Simulation summary

| Crystal | Space group | Functional | Result |
|---|---|---|---|
| B₂Ru₅Ta₂W | P4/mbm, No. 127 | r2SCAN | shortest Ru–B bond length 2.16 Å; shortest W–Ru bond length 2.62 Å; shortest Ta–B bond length 2.70 Å |
| Ba2Ag3Zn2 | C2/m | r2SCAN | shortest Ag–Zn bond length 2.70 Å; Ag–Ag nearest-neighbor distance 2.79 Å; shortest Ba–Zn bond length 3.37 Å |
| Mg2MnNb2O8 | C2/c | r2SCAN+U | shortest Nb–O bond length 1.82 Å; shortest Mg–O bond length 1.99 Å; shortest Mn–O bond length 2.13 Å |
| H₂MgO₈Se₂ | P2₁/c, No. 14 | r2SCAN | shortest H–O bond length 1.00 Å; shortest Se–O bond length 1.62 Å; shortest Mg–O bond length 2.06 Å |
| Cu₂Y₂Zn₁₅ | R3̄m, No. 166 | r2SCAN | Zn–Zn nearest-neighbor distance 2.52 Å; Cu–Cu nearest-neighbor distance 2.58 Å; shortest Y–Cu bond length 3.05 Å |
| C14H20N2S2 | P21/c | r2SCAN+rVV10 | shortest C–H bond length 1.08 Å; shortest C–N bond length 1.31 Å; shortest C–S bond length 1.71 Å |
| VNi5In | P4/mmm | r2SCAN | Ni–Ni nearest-neighbor distance 2.44 Å; shortest V–Ni bond length 2.44 Å; shortest Ni–In bond length 2.64 Å |
| Rb2LiTiSb2 | Ibam | r2SCAN+rVV10 | shortest Ti–Sb bond length 2.76 Å; shortest Li–Sb bond length 2.93 Å; shortest Rb–Li bond length 3.69 Å |
| CrO₅Sn₂ | P1̄, No. 2 | r2SCAN+U | shortest Sn–O bond length 2.00 Å; shortest Cr–O bond length 2.04 Å |
| Sc5TiAl6 | Immm | r2SCAN | shortest Ti–Al bond length 2.81 Å; shortest Sc–Al bond length 2.86 Å |
| ordered Mg₄In₂.₅Ga₀.₅ | I4̄, No. 82 | r2SCAN | shortest Mg–Ga bond length 2.73 Å; shortest Mg–In bond length 2.90 Å |
| O₆Pu₂Tl | P3̄1m, No. 162 | r2SCAN | shortest Pu–O bond length 2.18 Å; shortest Tl–O bond length 2.33 Å |
| CsF₇Pu₂ | Cmmm, No. 65 | r2SCAN | shortest Pu–F bond length 2.29 Å; shortest Cs–F bond length 3.22 Å |
| SrCa6Ni2 | Immm | r2SCAN | Ni–Ni nearest-neighbor distance 2.30 Å; shortest Ca–Ni bond length 2.86 Å; shortest Sr–Ca bond length 3.55 Å |
| Br₈K₃PuRb₃ | R3̄m, No. 166 | r2SCAN+U | shortest Pu–Br bond length 3.05 Å; shortest K–Br bond length 3.32 Å; shortest Rb–Br bond length 3.43 Å |
| CaOsSi | P4/nmm, No. 129 | r2SCAN | shortest Os–Si bond length 2.41 Å; shortest Ca–Os bond length 3.03 Å |
| Cl₆FeRb₂Tl | R3̄m, No. 166 | r2SCAN+U+rVV10 | shortest Fe–Cl bond length 2.39 Å; shortest Tl–Cl bond length 3.00 Å; shortest Rb–Cl bond length 3.42 Å |
| CaCuMg | P6̄2m, No. 189 | r2SCAN | shortest Mg–Cu bond length 2.77 Å; shortest Ca–Cu bond length 3.08 Å |
| Mg₁₅Zr | P6̄m2, No. 187 | r2SCAN | Mg–Mg nearest-neighbor distance 3.12 Å; shortest Mg–Zr bond length 3.12 Å |
| BiMnPd₁₄ | P4/mmm, No. 123 | r2SCAN | Pd–Pd nearest-neighbor distance 2.76 Å; shortest Mn–Pd bond length 2.78 Å; shortest Pd–Bi bond length 2.81 Å |
| AgIn₂Y₃ | P3̄m1, No. 164 | r2SCAN | shortest Y–Ag bond length 3.12 Å; shortest Y–In bond length 3.17 Å |
| C15H12BrClN2O3 | Cc | r2SCAN+rVV10 | shortest H–O bond length 1.01 Å; shortest H–N bond length 1.02 Å; shortest C–H bond length 1.08 Å; shortest C–O bond length 1.23 Å; shortest C–N bond length 1.29 Å; C–C nearest-neighbor distance 1.38 Å |
| ordered AgTe₀.₅S₀.₅ | P2₁, No. 4 | r2SCAN | shortest Ag–S bond length 2.43 Å; shortest Te–S bond length 2.48 Å |
| AsFe₃Mg₂ | R3̄m, No. 166 | r2SCAN | shortest Fe–As bond length 2.45 Å; shortest Mg–Fe bond length 2.88 Å |
| Al₃HfSc₁₂ | P4/mmm, No. 123 | r2SCAN | Sc–Sc nearest-neighbor distance 3.09 Å; shortest Sc–Al bond length 3.12 Å; shortest Sc–Hf bond length 3.16 Å |
| Cu₃SiZn₂ | P6₃/mmc, No. 194 | r2SCAN | shortest Cu–Si bond length 2.35 Å; shortest Cu–Zn bond length 2.71 Å |
| Ni₃P₄RhY₂ | P4̄m2, No. 115 | r2SCAN | shortest Ni–P bond length 2.25 Å; shortest Rh–P bond length 2.37 Å; shortest Y–P bond length 2.97 Å |
| Cu₃F₈Ru | P2₁, No. 4 | r2SCAN+U | shortest Cu–F bond length 1.90 Å; shortest Ru–F bond length 1.96 Å |
| Ge₄IrRh₃Y₂ | P4̄m2, No. 115 | r2SCAN | shortest Rh–Ge bond length 2.44 Å; shortest Ir–Ge bond length 2.45 Å; shortest Y–Ge bond length 3.16 Å |
| CaCl₅InMn | C2/c, No. 15 | r2SCAN+U+rVV10 | shortest Mn–Cl bond length 2.38 Å; shortest Ca–Cl bond length 2.64 Å; shortest In–Cl bond length 2.92 Å |
| AgO₄SeTl | I4̄, No. 82 | r2SCAN | shortest Se–O bond length 1.66 Å; shortest Ag–O bond length 2.34 Å; shortest Tl–O bond length 2.78 Å |
| CeK₃S₆Tb₂ | C2/m, No. 12 | r2SCAN+rVV10 | shortest Tb–S bond length 2.78 Å; shortest Ce–S bond length 2.85 Å; shortest K–S bond length 3.14 Å |